DFT results

Crystal  System  Functional  Remark  Result
C dangling bond back-bonded to three Si atoms near the interface of SiO2 on the polar (0001) and (000-1) faces of 4H-SiC  0.8 Å into the 4H-SiC from interface 2, the C face, (000-1), of 4H-SiC against SiO2, total charge 0, reaction: C• + HF → C-F + H  HSE06 hybrid DFT  one path at one site in one model; not checked against measurements  EIS − E(DB⁰) − E(HF, gas) -0.16 eV; TS energy referenced to the separated reactants, neutral dangling bond and gas-phase HF 3.24 eV; formation energy of the final state from the neutral dangling bond and gas-phase HF 2.42 eV; ΔE(∞), reactants and products each at infinite separation 2.37 eV
Si2N2O/Si(001)  Si dangling bond (backed by three Si, a centre of the Pb family) near the interface, 0.8 Å into the Si from interface 1, total charge 0, reaction: Si• + HF → Si-F + H  RPBE  one path at one site in one model; the released atom ends up bonded, not free; an end point may not be fully relaxed; the path dips below its start; not checked against measurements  EIS − E(DB⁰) − E(HF, gas) 0.79 eV
dangling bond on a Ga atom back-bonded to two As and one O, near the interface between Al2O3 and GaAs(001) terminated by Ga  0.8 Å into the GaAs from interface 1, the upper cation-terminated (001) face of GaAs against Al2O3, total charge 0, reaction: Ga• + HF → Ga-F + H  r²SCAN+rVV10  one path at one site in one model; the released atom ends up bonded, not free; the start is hardly a minimum; not checked against measurements  EIS − E(DB⁰) − E(HF, gas) -0.30 eV
an As dangling bond (backed by one Al, one Ga and one In) near the interface of Al2O3 on As-terminated In0.5Ga0.5As(001)  1.1 Å into the In0.5Ga0.5As from interface 1, the upper As-terminated (001) face of In0.5Ga0.5As against Al2O3, total charge 0, reaction: among the atoms of As• + HF, a step that breaks F-H and forms As-H  RPBE  one path at one site in one model; not checked against measurements  EIS − E(DB⁰) − E(HF, gas) 0.70 eV; formation energy of the final state from the neutral dangling bond and gas-phase HF 0.04 eV; ΔE(∞), reactants and products each at infinite separation 0.82 eV
Si dangling bond (backed by two Si and one O) near the interface of SiO2 on Si(001) (model 3)  0.7 Å into the Si from interface 2, total charge 0, reaction: Si• + HF → Si-F + H  RPBE  one path at one site in one model; the released atom ends up bonded, not free; not checked against measurements  EIS − E(DB⁰) − E(HF, gas) 0.82 eV; formation energy of the final state from the neutral dangling bond and gas-phase HF 0.02 eV; ΔE(∞), reactants and products each at infinite separation 0.63 eV
Ge DB with Ge_2O backbonding near the Al2O3/Ge(001) interface  0.3 Å into the Ge from interface 2, the lower (001) face of Ge against Al2O3, total charge 0, reaction: Ge• + HF → Ge-F + H  r²SCAN+rVV10  one path at one site in one model; the released atom ends up bonded, not free; the start was held apart, and is no minimum; not checked against measurements  EIS − E(DB⁰) − E(HF, gas) -0.19 eV